Simulation summary

* Cl_O defect in amorphous InGaZnO₄, O site originally coordinated by Zn (1.96 Å) and two In (2.03, 2.08 Å), EF at the CBM, referenced to ½Cl₂ and ½O₂: DD-PBE0 (remark: a learned potential made the glass; not checked against measurements; one site in one model) energy of formation for charge state +1 1.78 eV
* nitrogen substituting for oxygen in amorphous gallium zinc oxide with Ga:Zn = 1:2, O site with d(O–Ga) = 1.87 Å and d(O–Zn) = 1.99, 2.20, 2.21 Å in the defect-free cell, εF at CBM, μ = ½E(N₂) and ½E(O₂): HISS (remark: a learned potential made the glass; not checked against measurements, and a related check on crystals missed; one site in one model) energy of formation for charge state +1 6.51 eV, energy of formation for charge state -1 2.98 eV
* CNH₂ on Ru(101̄1): optB88-vdW//rev-vdW-DF2 (remark: the same calculation in rev-vdW-DF2 missed its lab check) formation energy referenced to gas-phase CH₄, NH₃ and H₂ 0.35 eV
* OH adsorbed on Mo(110) with an O precoverage of 15.2 nm⁻², lateral cell area: 1.12 nm²: optB88-vdW//rev-vdW-DF2 (remark: the same calculation in rev-vdW-DF2 missed its lab check on clean surfaces; the surface itself rearranges) reaction energy of formation from gaseous H₂O and gaseous H₂ -0.23 eV, shift in adsorption energy vs. the clean surface (positive if weaker) 1.24 eV
* SiCl3 adsorbed on Co/Si-terminated CoSi2(110): optB88-vdW//rev-vdW-DF2 (remark: the same calculation in rev-vdW-DF2 missed its lab check) formation energy referenced to gas-phase HCl, SiH₄ and H₂ -3.54 eV
* CCHCHCO on Ir(211): RPBE//rev-vdW-DF2 (remark: the same calculation in rev-vdW-DF2 missed its lab check) formation energy referenced to gas-phase CH₄, H₂O and H₂ 5.02 eV
* SiI₂CH₃/TiSi(210) adsorption system (Si-terminated surface, crystal axes chosen so that b < c < a): optB88-vdW//rev-vdW-DF2 (remark: the same calculation in rev-vdW-DF2 missed its lab check; some starts fell apart, so it may be short-lived) formation energy relative to CH₄(g), SiH₄(g), HI(g) and H₂(g) -3.24 eV
* MoHCp adsorbed on Si-terminated hexagonal MoSi2(10-11): r2SCAN+rVV10//rev-vdW-DF2 (remark: the same calculation in rev-vdW-DF2 missed its lab check) reaction energy of formation from solid molybdenum, gaseous CH₄ and gaseous H₂ 4.28 eV